Crystal, Case, Method, Result
bare InAs(110) facet, "reaction H2O → OH* + H* (dissociative adsorption), slab model with a 1.57 nm² lateral cell", r2SCAN+rVV10, Bader charge of reacting In (TS) 1.05 e; Bader charge of reacting As (TS) -0.52 e; Bader charge of reacting O (TS) -1.17 e; Bader charge of reacting H (TS) 0.06 e
otherwise clean InP(110) surface, "reaction AsH3(g) + CH3* → AsH2* + CH4(g) (exchange with a surface group; the molecule's H atom bonds to the surface group's C atom, and the rest of the molecule stays on the surface) at a surface In atom, co-adsorbed H on an adjacent P, slab supercell with 1.47 nm² surface area per side", r2SCAN+rVV10, Bader charge of reacting In (TS) 1.05 e; Bader charge of reacting C (TS) -0.43 e; Bader charge of reacting As (TS) 0.32 e; Bader charge of reacting H (TS) 0.15 e